First-principles data

antimony selenide in Pnma, under biaxial strain of +2.25% in the (100) plane; PBE+D3(BJ); maximum distance from Sb to its first-shell neighbors: 3.190 Å; (100) out-of-plane strain: -1.894 %
Ba₄MgCdSn₂ in R3̄m; DFT (PBE); heat of formation: -0.48 eV per atom
MgZnF₄ in I4₁/amd; HSE06@PBE; theoretical lowest direct bandgap: 6.607 eV
SiTi in Fm3̄m, under biaxial strain of -0.5% in the (001) plane; DFT (PBE); lowest optical phonon frequency at Γ (imaginary shown as negative): 391.4 cm⁻¹
CaPbTi₂O₆ in P4/mmm; DFT (PBEsol); volume: 11.7 Å^3/atom
Mg₃Ti₂O₇ in Cmc2₁; DFT (PBEsol); theoretical band gap: 2.89 eV
Cr₂AlNbSe₆ in R3, under biaxial strain of +1.5% in the (0001) plane; revPBE; theoretical band gap: 0.00 eV
zinc-blende ZnS in F-43m, -0.5% uniaxial strain along [110]; GW (G0W0 from PBE); theoretical band gap: 3.12 eV [experiment: unstrained ZnS (cubic, F-43m): band gap 3.68 eV (298 K)]